DFT results

SiCl2I2/PtSi(011), Si-terminated, axes b < a < c
functional: rev-vdW-DF2
remark: this method missed its lab check; a pose with a barely broken bond is lower; some starts fell apart, so it may be short-lived
adsorption energy E_ads (negative = bound): -0.59 eV
formation energy (gas-phase reference states: HCl, SiH4, HI, H2): -3.45 eV

EtSH adsorbed on amorphous SiO2 with 4.1 Si-CH3 per nm², coverage 0.69 per nm², intact
functional: RPA+rSE@PBEsol//r²SCAN+rVV10
remark: not checked against measurements; one small patch, and a learned potential made the glass
adsorption energy (negative if bound): -0.49 eV

SiCl2I2 surface species on a TaSi2(10-12) slab with silicon termination
functional: r²SCAN+rVV10//rev-vdW-DF2
remark: the same calculation in rev-vdW-DF2 missed its lab check
adsorption energy E_ads (negative = bound): -0.57 eV
formation energy (gas-phase reference states: HCl, SiH4, HI, H2): -3.56 eV

octafluorocyclobutane adsorbed on bare monoclinic HfO2(-111), coverage 0.76 per nm², intact
functional: ωB97M-V//r²SCAN+rVV10
remark: not checked against measurements
adsorption energy (negative if bound): -0.67 eV

AlCpI2 adsorbed on Al-terminated γ-TiAl(110)
functional: rev-vdW-DF2
remark: this method missed its lab check; some starts fell apart, so it may be short-lived
adsorption energy E_ads (negative = bound): -1.92 eV
reaction energy to form it from solid aluminum and gaseous CH4, HI and H2: 1.96 eV

atomic Cl on Cu(111)
functional: RPBE//rev-vdW-DF2
remark: the same calculation in rev-vdW-DF2 missed its lab check
adsorption energy E_ads (negative = bound): -2.82 eV
formation energy with HCl(g) and H2(g) as reference states: -0.62 eV

InMe2(OiPr) adsorbed on hydroxylated α-Al2O3(0001), with 15.3 bridging OH per nm², intact molecule, surface coverage 0.73 nm^-2
functional: RPBE-D3//r²SCAN+rVV10
remark: not checked against measurements; counts from the monomer, though the vapour can be largely dimers
adsorption energy (negative if bound): -1.76 eV

MoO2I2 on Mo(321)
functional: r²SCAN+rVV10//rev-vdW-DF2
remark: the same calculation in rev-vdW-DF2 missed its lab check
adsorption energy E_ads (negative = bound): -7.81 eV
reaction energy to form it from solid molybdenum and gaseous HI, H2O and H2: -8.22 eV

HfCl4 adsorbed on bare Si0.5Ge0.5(100), with buckled dimers (p(2×2)), coverage 0.82 per nm², intact
functional: RPA@PBEsol//r²SCAN+rVV10
remark: not checked against measurements; one random arrangement of the alloy
adsorption energy (negative if bound): -1.35 eV

CF4 over chlorinated rutile TiO2(110) bearing Cl at 2.6 nm⁻² in terminal and 2.6 nm⁻² in bridging sites, intact molecule, surface coverage 0.87 nm^-2
functional: rev-vdW-DF2//r²SCAN+rVV10
remark: not checked against measurements; depends on the slab's thickness
adsorption energy (negative if bound): -0.32 eV

Si(100)-(2×1) with one Cl on each dimer atom and adsorbed MoO2Cl2, intact molecule, surface coverage 0.85 nm^-2
functional: RPA+rSE@PBEsol//r²SCAN+rVV10
remark: not checked against measurements; at best metastable, as a reacted form is lower in r2SCAN+rVV10
adsorption energy (negative if bound): -0.33 eV

HCl on the mixed cobalt/silicon-terminated CoSi2 (110) surface
functional: r²SCAN+rVV10//rev-vdW-DF2
remark: the same calculation in rev-vdW-DF2 missed its lab check
adsorption energy E_ads (negative = bound): -0.34 eV

amorphous Si3N4 with 4.3 NH2 and 4.3 NH per nm², with adsorbed HfCl4, intact molecule, surface coverage 0.86 nm^-2
functional: RPBE-D3//r²SCAN+rVV10
remark: not checked against measurements; one small patch, and a learned potential made the glass; the surface is metastable, as it has a lower form
adsorption energy (negative if bound): -1.83 eV

B2H6 on unpassivated NiAl(110), intact molecule, surface coverage 1.08 nm^-2
functional: r²SCAN+rVV10
remark: this method missed its lab check; partly dissociated, with a bond stretched by over 18%; at best metastable, as a reacted form is lower in r2SCAN+rVV10
adsorption energy (negative if bound): -0.31 eV

HfCl4 on the pristine SrO-terminated (001) surface of tetragonal SrTiO3, intact molecule, surface coverage 0.83 nm^-2
functional: rev-vdW-DF2//r²SCAN+rVV10
remark: not checked against measurements; the real surface's reconstruction is left out; a bond of the surface opens
adsorption energy (negative if bound): -4.15 eV

HF adsorbed on tetragonal MoSi2(110) with mixed Mo/Si termination
functional: rev-vdW-DF2
remark: this method missed its lab check
adsorption energy E_ads (negative = bound): -0.36 eV

CHCOH on Ru(10-11)
functional: rev-vdW-DF2
remark: this method missed its lab check
adsorption energy E_ads (negative = bound): -3.97 eV
energy of formation from CH4(g), H2O(g) and H2(g): 1.53 eV

TiCl4 adsorbed on GaAs(100)-(2×2), ending in As dimers with one H each, coverage 0.78 per nm², intact
functional: ωB97M-V//r²SCAN+rVV10
remark: not checked against measurements
adsorption energy (negative if bound): -0.81 eV

SiH2I2 adsorbed on bare C54-TiSi2(001), coverage 0.64 per nm², intact
functional: r²SCAN+rVV10
remark: not checked against measurements; the thin slab distorts; the surface is metastable, as it has a lower form; at best metastable, as a reacted form is lower in r2SCAN+rVV10
adsorption energy (negative if bound): -1.37 eV

O3 on suspended monolayer hexagonal BN, intact molecule, surface coverage 0.74 nm^-2
functional: ωB97M-V//r²SCAN+rVV10
remark: not checked against measurements
adsorption energy (negative if bound): -0.18 eV

SiMe3Cl adsorbed on bare monoclinic ZrO2(-111), coverage 0.75 per nm², intact
functional: ωB97M-V//r²SCAN+rVV10
remark: not checked against measurements; at best metastable, as a reacted form is lower in r2SCAN+rVV10
adsorption energy (negative if bound): -0.91 eV

SiCl3OC(CH3)(CHC(CH3)(O)) adsorbate on the Ni/Si-terminated (111) surface of NiSi
functional: rev-vdW-DF2
remark: this method missed its lab check; a lower, chelated state may have been missed
adsorption energy E_ads (negative = bound): -2.12 eV
formation energy with gas-phase CH4, H2O, SiH4, HCl and H2 molecules as reference: 0.39 eV

butanal adsorbed on TiN(111), with a full layer of O in the places of the next N, and H on one O in three, intact molecule, surface coverage 1.08 nm^-2
functional: r²SCAN+rVV10
remark: not checked against measurements; an idealized termination; at best metastable, as a reacted form is lower in r2SCAN+rVV10
adsorption energy (negative if bound): -0.80 eV

O3 on a GaN(0001) slab with NH2 on three out of four top Ga atoms and NH3 on the others, intact molecule, surface coverage 0.95 nm^-2
functional: HSE06-D3//r²SCAN+rVV10
remark: not checked against measurements; the slab has an unscreened polarization field; at best metastable, as a reacted form is lower in r2SCAN+rVV10
adsorption energy (negative if bound): -0.18 eV

H2 adsorbed on Rh(111) already carrying 3.0 PF3 adsorbates per square nanometre, A = 1.01 nm²
functional: RPBE//rev-vdW-DF2
remark: the same calculation in rev-vdW-DF2 missed its lab check on clean surfaces; it may split as it lands
adsorption energy E_ads (negative = bound): -0.21 eV
adsorption energy relative to that on the clean surface (positive = destabilized): 0.01 eV

atomic fluorine on Co(0001) precovered with a monolayer of H at fcc hollow sites, coverage of 1.19 × 10¹⁴ cm⁻²
functional: vdW-DF2
remark: not checked against measurements; at best metastable, as a reacted form is lower in r2SCAN+rVV10
adsorption energy (negative if bound): -2.97 eV
ΔE_ads relative to ½ F2(g): -2.05 eV

Cr(CO)6 adsorbed on the clean Ir(111) surface, intact molecule, surface coverage 0.98 nm^-2
functional: vdW-DF2
remark: the same calculation in r2SCAN+rVV10 missed its lab check; at best metastable, as a reacted form is lower in r2SCAN+rVV10
adsorption energy (negative if bound): -0.38 eV

acetic acid adsorbed on diamond(100)-(2×1), with one H on each dimer atom, intact molecule, surface coverage 0.99 nm^-2
functional: ωB97M-V//r²SCAN+rVV10
remark: not checked against measurements
adsorption energy (negative if bound): -0.34 eV